Computed values

Q: What does GGA-PBEsol give for BaRh2Si (No. 166)?
A: The volume is 20.6 Å³ per atom.

Q: What does DFT-LDA give for BaWAs3 (No. 12) (at 4.5 GPa)?
A: The density of states within about 0.2 eV of the Fermi level is 0.353 states/eV per atom.

Q: What does GGA-PBEsol give for In4BSb5 (R3m)?
A: The bulk modulus is 47 GPa.

Q: What does HSE give for Sc3RuAg2 (No. 123)?
A: The volume is 18.9 Å³ per atom.

Task: estimate the HSE result for BaLaIn2 (P4/mmm).
Answer: lowest optical phonon at the zone centre (negative if imaginary) 63.53 cm⁻¹

Task: estimate the HSE result for LaCo2Ga2B (No. 123).
Answer: density of states within about 0.2 eV of the Fermi level 0.269 states/eV per atom, spin polarisation near the Fermi level 61.97 % and largest spin moment on one atom 1.397 μB

Task: estimate the GGA-PBEsol result for Mg4ZnSe5 (R3m) (+3% uniaxial strain along [1-100]).
Answer: lowest optical phonon at the zone centre (negative if imaginary) 30.21 cm⁻¹

Q: What does evGW@r²SCAN give for Sr2SbSnP (No. 11) (keeping the Sr2SbSnAs lattice)?
A: The calculated band gap is 1.07 eV.

Task: estimate the r²SCAN result for ZrTiNb2N4 (No. 47).
Answer: density 7.345 g/cm³, mean distance to the nearest neighbour 2.169 Å, lattice constant a 3.122 Å, lattice constant b 4.425 Å, lattice constant c 6.235 Å and mean distance from the Nb site to its 6 nearest neighbours 2.208 Å

Task: estimate the r²SCAN result for InGe2Sb (I-42d).
Answer: lowest optical phonon at the zone centre (negative if imaginary) 50.37 cm⁻¹

Task: estimate the r²SCAN+D3(BJ) result for Nb4Si3GeTe4 (No. 121).
Answer: formation energy -0.53 eV per atom

Q: What does MS0 give for BaHSBr (P63mc)?
A: The formation energy is -1.63 eV per atom.

Task: estimate the GGA-PBEsol result for NiGe2 (nickel digermanide) (No. 225) (keeping the NiSi2 lattice).
Answer: density of states within about 0.2 eV of the Fermi level 0.310 states/eV per atom, mean Fermi velocity 8.042 10⁵ m/s, largest spin moment on one atom 0.000 μB, Drude plasma energy (mean over directions) 6.774 eV and resistivity times mean free path, ρλ (mean over directions) 10.00 10⁻¹⁶ Ω m²

Task: estimate the r²SCAN result for HgScAu2Si2 (P-6m2) (+4.5% biaxial strain in the (0001) plane, other dimensions held).
Answer: density of states within about 0.2 eV of the Fermi level 0.297 states/eV per atom, energy relative to the unstrained cell 45.75 meV/atom and mean in-plane stress, positive in tension 7.132 GPa

Task: estimate the GGA-PBEsol result for Ti2TaSb (No. 123).
Answer: density of states within about 0.2 eV of the Fermi level 0.706 states/eV per atom, mean Fermi velocity 3.461 10⁵ m/s, shear modulus (Hill average) 80.27 GPa, Young's modulus (Hill average) 204.1 GPa, elastic constant C11 227.5 GPa and elastic constant C12 120.4 GPa

Q: What does r²SCAN+D3(BJ) give for CuAlTe2 (Pm) (at 1 GPa)?
A: The lowest optical phonon at the zone centre (negative if imaginary) is 25.62 cm⁻¹.